Computed values

Within PBEsol on rescaled r²SCAN geometries, an unsupported (110) film with a thickness of 0.68 nm, made of iridium in Fm-3m, cubic (5 ML, T = 300 K, I ∥ [001]) (remark: not checked against measurements; functionals differ widely on its moments) is found to have a G_ball/W (ΔE_F = -0.2 eV) of 11.5 G₀/nm, a G_ball/W (ΔE_F = -0.1 eV) of 12.6 G₀/nm, a G_ball/W (ΔE_F = +0.1 eV) of 12.8 G₀/nm and a G_ball/W (ΔE_F = +0.2 eV) of 12.2 G₀/nm.
Within PBEsol on rescaled r²SCAN geometries, an unsupported (111) film with a thickness of 0.73 nm, made of molybdenum in Im-3m, cubic (thickness: 8 atomic layers, top-side adsorbate: ordered Cl at 5.8 atoms/nm², temperature: 300 K, transport direction: [10-1]) (remark: not checked against measurements) is found to have a ballistic-limit G/W of 5.53 G₀/nm, a Sharvin conductance per unit cross section G_Sh/A of 0.593 ×10¹⁵ S/m², a ballistic conductance per unit area normalised by its bulk value of 0.480, a conductivity relative to bulk at the same constant relaxation time of 0.140 and a G_bal/G_bal,clean along the same crystal direction of 0.778.
Within PBEsol on rescaled r²SCAN geometries, an unsupported (111) film with a thickness of 0.92 nm, made of cobalt disilicide in Fm-3m, cubic (9-atomic-layer slab, both surfaces Si-terminated, unrelaxed spacing of 0.77 Å to the subsurface Co layer, T = 300 K, transport along [1-21]) (remark: not checked against measurements) is found to have a G_ball/W (ΔE_F = -0.2 eV) of 12.6 G₀/nm, a G_ball/W (ΔE_F = -0.1 eV) of 12.6 G₀/nm, a G_ball/W (ΔE_F = +0.1 eV) of 9.76 G₀/nm and a G_ball/W (ΔE_F = +0.2 eV) of 7.76 G₀/nm.
An unsupported (110) film with a thickness of 1.82 nm, made of nickel monoaluminide in Pm-3m, cubic (9 ML, T = 300 K, I ∥ [001]) was studied in r²SCAN (remark: not checked against measurements), where its G_ball/W (ΔE_F = -0.2 eV) equals 23.3 G₀/nm, its G_ball/W (ΔE_F = -0.1 eV) equals 23.0 G₀/nm, its G_ball/W (ΔE_F = +0.1 eV) equals 22.0 G₀/nm and its G_ball/W (ΔE_F = +0.2 eV) equals 21.5 G₀/nm.
Within r²SCAN, an unsupported (0001) film with a thickness of 0.64 nm, made of elemental ruthenium in P6_3/mmc, hexagonal (thickness: 3 atomic layers, top-side adsorbate: ordered H at 7.9 atoms/nm², temperature: 300 K, transport direction: [1-100]) (remark: not checked against measurements) is found to have a G_ball/W (ΔE_F = -0.2 eV) of 11.6 G₀/nm, a G_ball/W (ΔE_F = -0.1 eV) of 12.0 G₀/nm, a G_ball/W (ΔE_F = +0.1 eV) of 12.5 G₀/nm and a G_ball/W (ΔE_F = +0.2 eV) of 12.6 G₀/nm.
An unsupported (111) film with a thickness of 0.78 nm, made of ruthenium monoaluminide in Pm-3m, cubic (9 atomic planes, Al termination on each side, ordered Cl adsorption on the top surface at 6.5 atoms nm⁻², [1-21] transport at 300 K) was studied in PBEsol on rescaled r²SCAN geometries (remark: not checked against measurements), where its G_ball/W (ΔE_F = -0.2 eV) equals 6.05 G₀/nm, its G_ball/W (ΔE_F = -0.1 eV) equals 5.34 G₀/nm, its G_ball/W (ΔE_F = +0.1 eV) equals 5.93 G₀/nm and its G_ball/W (ΔE_F = +0.2 eV) equals 6.17 G₀/nm.
Within RPBE on rescaled r²SCAN geometries, a free-standing 0.71 nm thick (111) film of Al3Sc in Pm-3m (3 atomic layers, with 3.5 H atoms/nm² adsorbed in an ordered layer on the top face, 300 K, current along [1-21]) (remark: not checked against measurements) is found to have a G_ball/W (ΔE_F = -0.2 eV) of 4.25 G₀/nm, a G_ball/W (ΔE_F = -0.1 eV) of 3.60 G₀/nm, a G_ball/W (ΔE_F = +0.1 eV) of 3.36 G₀/nm and a G_ball/W (ΔE_F = +0.2 eV) of 4.35 G₀/nm.
Within r²SCAN, a free-standing 2.28 nm thick (100) film of Rh in Fm-3m (12 atomic layers, 300 K, current along [001]) (remark: not checked against measurements) is found to have a G_ball/W (ΔE_F = -0.2 eV) of 53.9 G₀/nm, a G_ball/W (ΔE_F = -0.1 eV) of 55.4 G₀/nm, a G_ball/W (ΔE_F = +0.1 eV) of 54.7 G₀/nm and a G_ball/W (ΔE_F = +0.2 eV) of 55.5 G₀/nm.